Si (Fd-3m), Mg_i at the Lomer dislocation, Burgers vector 1/2⟨110⟩, line along ⟨110⟩, glide plane (001), core structure: 5/7 ring, one defect per 15.4 Å of line by r²SCAN (remark: this method missed its lab check; the crystal between the cell's cores is strongly sheared) → Eb to the dislocation (Eb > 0 attractive), EF − E_VBM = 0.21 eV 0.89 eV, Eb to the dislocation (Eb > 0 attractive), EF − E_VBM = 0.54 eV 1.37 eV